DFT results

| compound | symmetry | case | method | remark | defect formation enthalpy ΔHf [eV] |
|---|---|---|---|---|---|
| YRuGa5 | P4/mmm | neutral interstitial He atom, 28-atom cell, from the pure elements | MACE-MPA-0 (machine-learned potential) | - | 0.74 |
| LaAl3Ge2 | P6_3/mmc | neutral Ge monovacancy, 48-atom cell, from the pure elements | r²SCAN | - | 0.97 |
| ordered W0.75Mo0.25S1.5Se0.5 | P-6m2 | neutral W monovacancy (next to 3 S and 3 Se), 36-atom cell, from the pure elements | mBEEF | doubtful: it includes the strain energy of another functional's geometry | 5.41 |
| SrCa8Pd6 | R-3 | neutral Sr interstitial, 30-atom cell, from the pure elements | HSE | doubtful: it includes the strain energy of another functional's geometry | 0.71 |
| Ti2MoNi9 | P4/mmm | neutral antisite Ni on the Ti sublattice, 48-atom cell, from the pure elements | HSE | doubtful: it includes the strain energy of another functional's geometry | 0.69 |
| HfRuFeGa | F-43m | neutral Fe-on-Ru antisite, 32-atom cell, from the pure elements | GGA-PBEsol | - | 0.47 |
| Si4CGe3 | C2 | neutral interstitial Cu atom, 64-atom cell, from the pure elements | PET-OMat-S+D3(BJ) (machine-learned potential) | - | 1.43 |
| Ga4N3P | R3m | neutral P vacancy, 32-atom cell, from the pure elements | MACE-MPA-0 (machine-learned potential) | - | 0.46 |
| In3Sn | P4/mmm | neutral interstitial B atom, 32-atom cell, In-rich | OFR2 | doubtful: it includes the strain energy of another functional's geometry | 1.82 |
| Ti2Zn3Al3 | Pmmm | neutral Zn monovacancy (next to 6 Al, 4 Ti and 2 Zn), 32-atom cell, from the pure elements | AM05 | doubtful: it includes the strain energy of another functional's geometry | 2.02 |
| ordered W0.5Mo0.5 | Amm2 | neutral Mo monovacancy (site 1 of 3), 36-atom cell, Mo-rich | GGA-PBEsol | doubtful | 3.39 |
| Y2Sc5InN8 | C2/m | neutral Sc vacancy (site 3 of 3), 32-atom cell, from the pure elements | optB88-vdW | doubtful: it includes the strain energy of another functional's geometry | 9.27 |
| FeCoAl | P3m1 | neutral Al-on-Co antisite (14-fold site), 36-atom cell, from the pure elements | LDA | doubtful: it includes the strain energy of another functional's geometry | 0.14 |
| Zr2Ta3WC6 | P-3m1 | neutral Zr vacancy, 36-atom cell, from the pure elements | GGA-PBEsol | - | 6.38 |
| FeNi7 | P4/mmm | neutral Ni monovacancy (site 1 of 3), 32-atom cell, Ni-rich | r²SCAN | - | 1.68 |
| Hf4Ir3Zn | I4/mmm | neutral Ir-on-Zn antisite, 32-atom cell, from the pure elements | r²SCAN | - | -1.08 |